non-crystalline Ga-Zn oxide of metal composition Ga:Zn = 5:1, Ga atom (bonded to 5 O; 3.80 Å from the defect) at interstitial H (charge -1; as H on metal; nearest metals Ga at 1.7 Å, Ga at 1.8 Å, Ga at 2.8 Å, Ga at 3.0 Å and Ga at 3.6 Å) by r2SCAN (remark: such values missed their lab check; a learned potential made the glass; usually not the lowest form at this charge; includes a lasting rearrangement of the glass) → ⁷¹Ga quadrupole coupling C_Q (eQV_zz/h) 17.8 MHz, η<sub>Q</sub> 0.81
non-crystalline In-Ga oxide of metal composition In:Ga = 1:5, Ga atom (bonded to 5 O; 3.54 Å from the defect) at an O vacancy (charge +2; the missing O was bonded to 1 In and 2 Ga; nearest metals In at 2.3 Å, Ga at 2.5 Å, Ga at 2.9 Å, Ga at 3.1 Å and Ga at 3.3 Å) by LAK on r²SCAN geometries (remark: such values missed their lab check; a learned potential made the glass; includes a lasting rearrangement of the glass) → ⁷¹Ga quadrupole coupling C_Q (eQV_zz/h) 7.1 MHz
non-crystalline In-Ga oxide of metal composition In:Ga = 1:2, Ga atom (bonded to 4 O; 3.17 Å from the defect) at an O vacancy holding two H (charge 0; as two H on metals; the missing O was bonded to 2 Ga; nearest metals Ga at 1.7 Å, Ga at 1.9 Å, Ga at 2.6 Å, In at 3.4 Å and In at 3.5 Å) by HSE06 on r²SCAN geometries (remark: such values missed their lab check; a learned potential made the glass; includes a lasting rearrangement of the glass) → ⁷¹Ga quadrupole coupling C_Q (eQV_zz/h) 18.1 MHz
a-Ga<sub>2</sub>O<sub>3</sub>, Ga atom (bonded to 5 O; 2.85 Å from the defect) at interstitial H (charge -1; as H on metal; nearest metals Ga at 1.6 Å, Ga at 2.8 Å, Ga at 2.9 Å, Ga at 3.0 Å and Ga at 3.2 Å) by LAK on r²SCAN geometries (remark: such values missed their lab check; a learned potential made the glass; usually not the lowest form at this charge) → ⁷¹Ga quadrupole coupling C_Q (eQV_zz/h) 15.0 MHz
non-crystalline In-Ga oxide of metal composition In:Ga = 1:1, Ga atom (bonded to 5 O; 3.78 Å from the defect) at an O vacancy holding one H (charge +1; as H on metal; the missing O was bonded to 2 In and 2 Ga; nearest metals Ga at 1.6 Å, In at 2.2 Å, In at 2.3 Å, Ga at 2.6 Å and Ga at 3.6 Å) by HSE06 on r²SCAN geometries (remark: such values missed their lab check; a learned potential made the glass) → ⁷¹Ga quadrupole coupling C_Q (eQV_zz/h) -16.4 MHz
In-Ga-Zn oxide (amorphous, 1:4:1 metal atomic ratio), Ga atom (bonded to 5 O at 1.84 to 2.05 Å), quenched structure 6, no defects by r2SCAN (remark: such values missed their lab check; a learned potential made the glass) → ⁷¹Ga quadrupole coupling C_Q (eQV_zz/h) -11.1 MHz, η<sub>Q</sub> 0.58
non-crystalline Ga-Zn oxide of metal composition Ga:Zn = 1:1, Ga atom (bonded to 5 O; 3.69 Å from the defect) at an O vacancy (charge 0; the missing O was bonded to 2 Ga and 1 Zn; nearest metals Zn at 1.5 Å, Ga at 1.6 Å, Ga at 2.5 Å, Zn at 3.0 Å and Ga at 3.3 Å) by HSE06 on r²SCAN geometries (remark: such values missed their lab check; a learned potential made the glass) → ⁷¹Ga quadrupole coupling C_Q (eQV_zz/h) -22.0 MHz